First-principles data

Compound & Space group & Case & Theory & Result \\
\hline
rhombohedral CsRb₂Au₃As₂ & R3̄m, rhombohedral & - & PET-OMAD-S+D3(BJ) (machine-learned potential) & average volume per atom 27.2 A^3/atom \\
monoclinic RbScSeS & Pc, monoclinic & 2/2 superlattice & PBEsol & E_f -1.68 eV/atom \\